1. LuLi2GaS4 (space group I-4): PET-OMat-S (machine-learned potential) (remark: without LO-TO splitting) top optical phonon 342 cm⁻¹
2. TaNb3Mo4 (space group Pmmm), +1.6% uniaxial strain along [010]: r2SCAN+SOC volume 17 Å³ per atom
3. SrYAl4 (space group F-43m): PET-OMAD-S (machine-learned potential) longitudinal speed of sound in a polycrystal 5.645 km/s, transverse speed of sound in a polycrystal 3.407 km/s, elastic Debye temperature 405.4 K
4. Zn4Se3Te (space group Cm): PBEsol0 calculated smallest direct gap 2.471 eV